Calculated properties

crystal  space group  method  energy of formation [eV/atom]
CaTlSn4  Immm  PBEsol  -0.3
monoclinic C2H4Bi4  Cc, No. 9  PET-MAD-S 1.6+D3(BJ) (machine-learned potential)  0.3